1. epsilon-FeSi-type NiSi, +2.4% [001] uniaxial strain, lateral dimensions fixed: PBEsol average DOS within approximately ±0.2 eV of the Fermi level 0.337 states/eV per atom, elastic strain energy 4.831 meV/atom, uniaxial stress (+ tensile, − compressive) 5.547 GPa